compound, case, method, remark, Rh-C bond length in the transition state (breaking bond) [angstrom], d(C–H) at the transition state for the incipient bond [angstrom], "imaginary frequency of the transition state (magnitude, rigid slab) [1/cm]", transition-state net Bader charge of the adsorbate [e], ZPE difference between transition state and initial state [eV]
reaction Rh(cod)(Cp)* + H* → Rh(cod)* + CpH* on Rh(211) precovered with 11.2 H per nm², "1.78 nm² cell, cod: 1,5-cyclooctadiene", rev-vdW-DF2, "the barrier may be too high, as the path starts above the reactants' lowest state; the barrier may be too low, as DFT didn't follow the whole path; DFT didn't follow the whole path", 2.15, 1.46, 836, -0.02, -0.12